First-principles data

compound  space group  method  remark  AuCoO2–AuNiO2 mixing energy (R-3m endmembers as reference) [meV atom⁻¹]
Au3Co2NiO6  C2/m  AM05  not the ground state; doubtful: it includes the strain energy of another functional's geometry  4.132